the aqueous cleavage of the Ge-Ge bond of Ge(OGeH3)(GeH3)2-GeH3 (a cluster model of germanium under its native oxide) by HF2⁻, 3 further explicit waters, etchant at 1 mol/L, direct path with no adduct by ωB97M-V/SMD//B3LYP-D4 (remark: this method missed its lab check; ωB97M-V's barriers for Ge and SiGe are far above those from measured etch rates) → gas-phase electronic contribution to the activation free energy at 25 °C 43.1 kJ mol⁻¹, continuum solvation component of the Gibbs free energy barrier at 25 °C 27.3 kJ mol⁻¹, ΔZPVE term in ΔG‡ (25 °C) -3.7 kJ mol⁻¹, thermal enthalpy term ΔH‡_therm of the Gibbs energy of activation at 25 °C 0.3 kJ mol⁻¹, −TΔS‡ at 25 °C 55.7 kJ mol⁻¹
the aqueous cleavage of the Hf-O bond of Hf(OH)F2-OHf(OH)3 (a cluster model of HfO2) by HF2⁻, 3 further explicit waters, etchant at 1 mol/L, a path on which the metal first binds the new group by ωB97M-V/SMD//B3LYP-D4 (remark: this method missed its lab check; the metal has fewer neighbors than in many solids, so may react far more easily than its film; the metal may hold too few waters; ωB97M-V's barriers on metals are below measured ones; forms with a further bridge, which can be much lower, were left out) → gas-phase electronic contribution to the activation free energy at 25 °C 57.8 kJ mol⁻¹, continuum solvation component of the Gibbs free energy barrier at 25 °C -4.7 kJ mol⁻¹, ΔZPVE term in ΔG‡ (25 °C) 0.0 kJ mol⁻¹, thermal enthalpy term ΔH‡_therm of the Gibbs energy of activation at 25 °C -3.3 kJ mol⁻¹, −TΔS‡ at 25 °C 8.8 kJ mol⁻¹
the aqueous cleavage of the Si-O bond of Si(OH)3-OHf(OH)3 (a cluster model of a silicate of Hf) by F⁻, 3 further explicit waters, etchant at 1 mol/L, associative path by ωB97M-V/SMD//B3LYP-D4 (remark: this method missed its lab check; the metal has fewer neighbors than in many solids, so may react far more easily than its film; the metal may hold too few waters; forms with a further bridge, which can be much lower, were left out) → gas-phase electronic contribution to the activation free energy at 25 °C 98.5 kJ mol⁻¹, continuum solvation component of the Gibbs free energy barrier at 25 °C -21.7 kJ mol⁻¹, ΔZPVE term in ΔG‡ (25 °C) -15.9 kJ mol⁻¹, thermal enthalpy term ΔH‡_therm of the Gibbs energy of activation at 25 °C -2.1 kJ mol⁻¹, −TΔS‡ at 25 °C 4.7 kJ mol⁻¹
Si–Ge bond cleavage in Si(OH)2F-GeH3 (a cluster model of SiGe) by OH⁻ in aqueous solution, 3 further explicit waters, etchant at 1 mol/L, associative path by ωB97M-V/SMD//B3LYP-D4 (remark: this method missed its lab check; ωB97M-V's barriers for Ge and SiGe are far above those from measured etch rates) → gas-phase electronic contribution to the activation free energy at 25 °C 51.1 kJ mol⁻¹, continuum solvation component of the Gibbs free energy barrier at 25 °C 3.7 kJ mol⁻¹, ΔZPVE term in ΔG‡ (25 °C) -6.7 kJ mol⁻¹, thermal enthalpy term ΔH‡_therm of the Gibbs energy of activation at 25 °C -3.2 kJ mol⁻¹, −TΔS‡ at 25 °C 6.4 kJ mol⁻¹
the aqueous cleavage of the Si-H bond of SiH(CH3)2-H (a cluster model of hydrogen-rich SiC or SiCO) by water, 3 further explicit waters, in pure water, direct path with no adduct by ωB97M-V/SMD//B3LYP-D4 (remark: this method missed its lab check) → gas-phase electronic contribution to the activation free energy at 25 °C 144.5 kJ mol⁻¹, continuum solvation component of the Gibbs free energy barrier at 25 °C -30.7 kJ mol⁻¹, ΔZPVE term in ΔG‡ (25 °C) -7.4 kJ mol⁻¹, thermal enthalpy term ΔH‡_therm of the Gibbs energy of activation at 25 °C -3.8 kJ mol⁻¹, −TΔS‡ at 25 °C 46.9 kJ mol⁻¹
aqueous cleavage of the Hf-O bond of Hf(OH)3-OAl(OH)2(H2O) (a cluster model of doped or mixed HfO2) by F⁻, 3 further explicit waters, etchant at 1 mol/L, a path on which the metal first binds the new group by ωB97M-V/SMD//B3LYP-D4 (remark: this method missed its lab check; the metal has fewer neighbors than in many solids, so may react far more easily than its film; the metal may hold too few waters; ωB97M-V's barriers on metals are below measured ones; forms with a further bridge, which can be much lower, were left out) → gas-phase electronic contribution to the activation free energy at 25 °C 26.4 kJ mol⁻¹, continuum solvation component of the Gibbs free energy barrier at 25 °C 5.2 kJ mol⁻¹, ΔZPVE term in ΔG‡ (25 °C) 9.4 kJ mol⁻¹, thermal enthalpy term ΔH‡_therm of the Gibbs energy of activation at 25 °C -6.6 kJ mol⁻¹, −TΔS‡ at 25 °C 15.0 kJ mol⁻¹
the aqueous cleavage of the Si-N bond of Si(NH2)3-NH2 (a cluster model of silicon nitride) by HF with H3PO4, 3 further explicit waters, etchant at 1 mol/L, its parts already together, associative path by ωB97M-V/SMD//B3LYP-D4 (remark: this method missed its lab check; another of the molecules may react from a side branch more easily; ωB97M-V's Si-N barriers are far below those from measured etch rates) → gas-phase electronic contribution to the activation free energy at 25 °C 41.5 kJ mol⁻¹, continuum solvation component of the Gibbs free energy barrier at 25 °C -0.8 kJ mol⁻¹, ΔZPVE term in ΔG‡ (25 °C) -0.3 kJ mol⁻¹, thermal enthalpy term ΔH‡_therm of the Gibbs energy of activation at 25 °C -1.1 kJ mol⁻¹, −TΔS‡ at 25 °C 0.9 kJ mol⁻¹
Si–Ge bond cleavage in Si(SiH3)2(OH)-GeH3 (a cluster model of SiGe) by F⁻ in aqueous solution, 3 further explicit waters, etchant at 1 mol/L, associative path by ωB97M-V/SMD//B3LYP-D4 (remark: this method missed its lab check; a lower path may exist; ωB97M-V's barriers for Ge and SiGe are far above those from measured etch rates) → gas-phase electronic contribution to the activation free energy at 25 °C -113.4 kJ mol⁻¹, continuum solvation component of the Gibbs free energy barrier at 25 °C 87.6 kJ mol⁻¹, ΔZPVE term in ΔG‡ (25 °C) 11.7 kJ mol⁻¹, thermal enthalpy term ΔH‡_therm of the Gibbs energy of activation at 25 °C -3.4 kJ mol⁻¹, −TΔS‡ at 25 °C 63.5 kJ mol⁻¹
the aqueous cleavage of the Si-Ge bond of SiH2(OH)-GeH3 (a cluster model of SiGe) by water (helped by H3PO4), 3 further explicit waters, etchant at 1 mol/L, direct path with no adduct by ωB97M-V/SMD//B3LYP-D4 (remark: this method missed its lab check; ωB97M-V's barriers for Ge and SiGe are far above those from measured etch rates) → gas-phase electronic contribution to the activation free energy at 25 °C 93.9 kJ mol⁻¹, continuum solvation component of the Gibbs free energy barrier at 25 °C -50.2 kJ mol⁻¹, ΔZPVE term in ΔG‡ (25 °C) 4.3 kJ mol⁻¹, thermal enthalpy term ΔH‡_therm of the Gibbs energy of activation at 25 °C -1.2 kJ mol⁻¹, −TΔS‡ at 25 °C 51.4 kJ mol⁻¹
cleavage of the Zn-O bond of a Zn(OH)(H2O)2-OIn(OH)2(H2O) model cluster (oxide of In, Ga, Zn or Sn, e.g. IGZO, ITO) by oxalic acid in water, 3 further explicit waters, etchant at 1 mol/L, a path on which the metal first binds the new group by ωB97M-V/SMD//B3LYP-D4 (remark: this method missed its lab check; the metal has fewer neighbors than in many solids, so may react far more easily than its film; the metal may hold too few waters; ωB97M-V's barriers on metals are below measured ones; forms with a further bridge, which can be much lower, were left out) → gas-phase electronic contribution to the activation free energy at 25 °C 30.5 kJ mol⁻¹, continuum solvation component of the Gibbs free energy barrier at 25 °C 18.2 kJ mol⁻¹, ΔZPVE term in ΔG‡ (25 °C) -12.0 kJ mol⁻¹, thermal enthalpy term ΔH‡_therm of the Gibbs energy of activation at 25 °C 3.1 kJ mol⁻¹, −TΔS‡ at 25 °C -8.1 kJ mol⁻¹
Si-H bond breaking of SiH2(CH3)-H, modeling H-rich SiC or SiCO, by OH⁻ in aqueous medium, 3 further explicit waters, etchant at 1 mol/L, associative path by ωB97M-V/SMD//B3LYP-D4 (remark: this method missed its lab check) → gas-phase electronic contribution to the activation free energy at 25 °C -5.5 kJ mol⁻¹, continuum solvation component of the Gibbs free energy barrier at 25 °C 20.4 kJ mol⁻¹, ΔZPVE term in ΔG‡ (25 °C) 3.7 kJ mol⁻¹, thermal enthalpy term ΔH‡_therm of the Gibbs energy of activation at 25 °C -1.8 kJ mol⁻¹, −TΔS‡ at 25 °C 46.7 kJ mol⁻¹
In–P bond cleavage in InCl2(H2O)-PH2 (a cluster model of InP) by HF in aqueous solution, 3 further explicit waters, etchant at 1 mol/L, a path on which the metal first binds the new group by ωB97M-V/SMD//B3LYP-D4 (remark: this method missed its lab check; the metal has fewer neighbors than in many solids, so may react far more easily than its film; the metal may hold too few waters; ωB97M-V's barriers on metals are below measured ones) → gas-phase electronic contribution to the activation free energy at 25 °C 1.1 kJ mol⁻¹, continuum solvation component of the Gibbs free energy barrier at 25 °C 3.4 kJ mol⁻¹, ΔZPVE term in ΔG‡ (25 °C) 0.5 kJ mol⁻¹, thermal enthalpy term ΔH‡_therm of the Gibbs energy of activation at 25 °C -1.4 kJ mol⁻¹
Hf–O bond scission in Hf(OH)3-OHf(OH)3, a molecular model of HfO2, via acidic hydrolysis with H3O⁺ in water, 4 further explicit waters, etchant at 1 mol/L, hydrolysis by ωB97M-V/SMD//B3LYP-D4 (remark: this method missed its lab check; the metal has fewer neighbors than in many solids, so may react far more easily than its film; the metal may hold too few waters; ωB97M-V's barriers on metals are below measured ones; forms with a further bridge, which can be much lower, were left out) → gas-phase electronic contribution to the activation free energy at 25 °C 76.9 kJ mol⁻¹, continuum solvation component of the Gibbs free energy barrier at 25 °C -14.2 kJ mol⁻¹, ΔZPVE term in ΔG‡ (25 °C) -3.5 kJ mol⁻¹, thermal enthalpy term ΔH‡_therm of the Gibbs energy of activation at 25 °C -1.8 kJ mol⁻¹, −TΔS‡ at 25 °C 2.9 kJ mol⁻¹
Ge–Si bond oxidation by aqueous H2O2/HCl in the Ge(OH)3-SiH3 cluster model of SiGe, 3 further explicit waters, etchant at 1 mol/L, its parts already together, multistep oxidation by ωB97M-V/SMD//B3LYP-D4 (remark: this method missed its lab check; ωB97M-V's barriers for Ge and SiGe are far above those from measured etch rates) → gas-phase electronic contribution to the activation free energy at 25 °C 113.5 kJ mol⁻¹, continuum solvation component of the Gibbs free energy barrier at 25 °C -15.4 kJ mol⁻¹, ΔZPVE term in ΔG‡ (25 °C) -7.5 kJ mol⁻¹, thermal enthalpy term ΔH‡_therm of the Gibbs energy of activation at 25 °C -1.0 kJ mol⁻¹, −TΔS‡ at 25 °C 3.7 kJ mol⁻¹
the aqueous cleavage of the Si-Si bond of Si(OH)3-SiH2F (a cluster model of silicon) by HF2⁻, 3 further explicit waters, etchant at 1 mol/L, associative path by ωB97M-V/SMD//B3LYP-D4 (remark: this method missed its lab check) → gas-phase electronic contribution to the activation free energy at 25 °C -126.1 kJ mol⁻¹, continuum solvation component of the Gibbs free energy barrier at 25 °C 108.9 kJ mol⁻¹, ΔZPVE term in ΔG‡ (25 °C) 14.2 kJ mol⁻¹, thermal enthalpy term ΔH‡_therm of the Gibbs energy of activation at 25 °C -3.4 kJ mol⁻¹, −TΔS‡ at 25 °C 61.2 kJ mol⁻¹
the aqueous cleavage of the Si-H bond of Si(SiH3)F2-H (a cluster model of silicon) by HF2⁻ with NH4⁺, 3 further explicit waters, etchant at 1 mol/L, its parts already together, associative path by ωB97M-V/SMD//B3LYP-D4 (remark: this method missed its lab check) → gas-phase electronic contribution to the activation free energy at 25 °C 114.5 kJ mol⁻¹, continuum solvation component of the Gibbs free energy barrier at 25 °C -78.7 kJ mol⁻¹, ΔZPVE term in ΔG‡ (25 °C) -3.6 kJ mol⁻¹, thermal enthalpy term ΔH‡_therm of the Gibbs energy of activation at 25 °C -3.6 kJ mol⁻¹, −TΔS‡ at 25 °C 8.9 kJ mol⁻¹